Calculated properties

Within CCSD(T)//ωB97X-D3(BJ), gaseous MoF2Cl4 (name: tetrachlorodifluoromolybdenum) (remark: not checked against measurements; a large triples correction) is found to have a vertical electron affinity of 4.64 eV, an adiabatic electron affinity of 4.93 eV and an anion vertical detachment energy of 5.01 eV.